DFT results

Task: estimate the SevenNet-0 (machine-learned potential) result for KRbAl2Ge2O8 (space group P3) (+2% (0001) biaxial strain).
Answer: strain energy per atom 4.252 meV atom⁻¹ and mean in-plane normal stress in the tension-positive convention 2.043 GPa

Task: estimate the DFT (PBEsol) result for Heusler TiCo2Sn (space group Fm-3m) (uniaxially strained by +2% along [110], zero transverse strain).
Answer: calculated bandgap 0.00 eV